Simulation summary

formula  space group  system  method  remark  result
Ta2Fe3Ga  #194  (10-10)-oriented surface, 4.2 Å film  HSEsol  -  electronic DOS in a window of about ±0.2 eV centered on the Fermi energy 0.450 states/eV per atom; spin polarisation in the vicinity of the Fermi level 4.56 %; maximum site-projected spin moment 3.454 μ_B
Co2Hf3Ge4  C2/m  (010) surface, 7.9 Å film  PBEsol  -  electronic DOS in a window of about ±0.2 eV centered on the Fermi energy 0.709 states/eV per atom; spin polarisation in the vicinity of the Fermi level -14.08 %; maximum site-projected spin moment 0.683 μ_B
Zr2PtNi2  #127  -  vdW-DF3-opt1  -  electronic DOS in a window of about ±0.2 eV centered on the Fermi energy 0.695 states/eV per atom
CaPtAl  -  (100)-oriented slab, about 7 Å thick, with Sn for the outermost Al  SOGGA  -  electronic DOS in a window of about ±0.2 eV centered on the Fermi energy 0.468 states/eV per atom
VMo2  I4/mmm  (001) surface, 4.6 Å film  PBEsol  -  electronic DOS in a window of about ±0.2 eV centered on the Fermi energy 1.847 states/eV per atom; spin polarisation in the vicinity of the Fermi level 15.80 %; maximum site-projected spin moment 0.371 μ_B
Y3CBi  #194  -  PBEsol  -  electronic DOS in a window of about ±0.2 eV centered on the Fermi energy 1.049 states/eV per atom; Voigt–Reuss–Hill shear modulus 21.74 GPa; aggregate Young's modulus Y (VRH) 57.61 GPa; stiffness matrix element C11 121.8 GPa; stiffness matrix element C12 40.01 GPa; stiffness matrix element C13 16.45 GPa
Hf4TiN4  I4/m  (001) surface, 6.8 Å film  PBEsol  -  electronic DOS in a window of about ±0.2 eV centered on the Fermi energy 0.422 states/eV per atom
ZrNb3C2N2  #123  -  PBEsol  -  electronic DOS in a window of about ±0.2 eV centered on the Fermi energy 0.392 states/eV per atom; Voigt–Reuss–Hill shear modulus 186.2 GPa; aggregate Young's modulus Y (VRH) 464.3 GPa; stiffness matrix element C11 546.7 GPa; stiffness matrix element C12 270.8 GPa; stiffness matrix element C13 125.9 GPa
Rh2Ge  -  (100)-oriented slab, about 11 Å thick, with Ir for the outermost Rh  WC  -  electronic DOS in a window of about ±0.2 eV centered on the Fermi energy 0.896 states/eV per atom
Lu2Au2In  #127  (100)-oriented surface, 11.6 Å film  HSE06  -  electronic DOS in a window of about ±0.2 eV centered on the Fermi energy 0.616 states/eV per atom
HfFe4Ge2  #136  (100)-oriented surface, 3.5 Å film  HSE12s  -  electronic DOS in a window of about ±0.2 eV centered on the Fermi energy 0.295 states/eV per atom; spin polarisation in the vicinity of the Fermi level -3.82 %; maximum site-projected spin moment 3.254 μ_B
AuIn8  I4/mmm  (100) surface, 9.8 Å film  HSE06  -  electronic DOS in a window of about ±0.2 eV centered on the Fermi energy 0.314 states/eV per atom
TiAl3-type VPd3  -  (100)-oriented surface, 5.7 Å film  PBEsol  not the ground state  electronic DOS in a window of about ±0.2 eV centered on the Fermi energy 1.101 states/eV per atom; spin polarisation in the vicinity of the Fermi level 56.77 %; maximum site-projected spin moment 1.602 μ_B
Fe3N2  #62  (001)-oriented surface, 5.5 Å film  PBEsol  -  electronic DOS in a window of about ±0.2 eV centered on the Fermi energy 0.719 states/eV per atom; spin polarisation in the vicinity of the Fermi level -59.52 %; maximum site-projected spin moment 2.114 μ_B
TaIr5  #65  (010)-oriented surface, 11.6 Å film  WC  -  electronic DOS in a window of about ±0.2 eV centered on the Fermi energy 0.911 states/eV per atom
Ta2WSi2  P4/mbm  -  HSE06  -  electronic DOS in a window of about ±0.2 eV centered on the Fermi energy 0.395 states/eV per atom
CaRh2Si2  #139  (100)-oriented surface, 8.1 Å film  rVV10  -  electronic DOS in a window of about ±0.2 eV centered on the Fermi energy 0.451 states/eV per atom
Nb2CrRuN2  #99  (110)-oriented surface, 4.3 Å film  r2SCAN  -  electronic DOS in a window of about ±0.2 eV centered on the Fermi energy 0.662 states/eV per atom
YGe  Pnma  (100) surface, 15.8 Å film  optB86b-vdW  -  electronic DOS in a window of about ±0.2 eV centered on the Fermi energy 0.666 states/eV per atom
W2Mo5  I4/mmm  (001) surface, 11.0 Å film  rVV10  doubtful  electronic DOS in a window of about ±0.2 eV centered on the Fermi energy 0.865 states/eV per atom
RuPtNi2Al2  #99  -  PBEsol  -  electronic DOS in a window of about ±0.2 eV centered on the Fermi energy 0.859 states/eV per atom; Voigt–Reuss–Hill shear modulus 75.24 GPa; aggregate Young's modulus Y (VRH) 201.8 GPa; stiffness matrix element C11 306.4 GPa; stiffness matrix element C12 143.2 GPa; stiffness matrix element C13 199.5 GPa
LaTi2Rh2  #139  -  r²SCAN+D3(BJ)-ATM+SOC  -  electronic DOS in a window of about ±0.2 eV centered on the Fermi energy 0.901 states/eV per atom
BaSr8Ca4  #87  (100)-oriented surface, 22.1 Å film  HSE03  -  electronic DOS in a window of about ±0.2 eV centered on the Fermi energy 1.181 states/eV per atom
ordered Zr0.5Ti1.5Ge  #107  (100)-oriented surface, 5.6 Å film  HSEsol  -  electronic DOS in a window of about ±0.2 eV centered on the Fermi energy 0.776 states/eV per atom
Hf2MoSi2  P4/mbm  (100) surface, 13.2 Å film  OFR2  -  electronic DOS in a window of about ±0.2 eV centered on the Fermi energy 0.648 states/eV per atom
W2ReS4Se2  Cm  sheet, 1 layer  HSE06+D3(BJ)  -  electronic DOS in a window of about ±0.2 eV centered on the Fermi energy 0.189 states/eV per atom
YNi4ZnSn2  #166  (11-20)-oriented surface, 8.4 Å film  r²SCAN+rVV10  -  electronic DOS in a window of about ±0.2 eV centered on the Fermi energy 0.661 states/eV per atom
Au2Cu  #62  (001)-oriented surface, 8.3 Å film  optPBE-vdW  -  electronic DOS in a window of about ±0.2 eV centered on the Fermi energy 0.341 states/eV per atom
Y2Rh2Zn  #71  (010)-oriented surface, 8.7 Å film  r²SCAN+D3(BJ)  -  electronic DOS in a window of about ±0.2 eV centered on the Fermi energy 0.520 states/eV per atom
stannite Cu2FeSnS4  -  -  PBEsol  not the ground state  electronic DOS in a window of about ±0.2 eV centered on the Fermi energy 0.399 states/eV per atom; spin polarisation in the vicinity of the Fermi level -49.14 %; maximum site-projected spin moment 2.911 μ_B
NbCoP  #62  (010)-oriented surface, 7.1 Å film  PBEsol  -  electronic DOS in a window of about ±0.2 eV centered on the Fermi energy 0.950 states/eV per atom
ScAgGe  #189  (10-10)-oriented surface, 13.8 Å film  PBEsol  -  electronic DOS in a window of about ±0.2 eV centered on the Fermi energy 0.400 states/eV per atom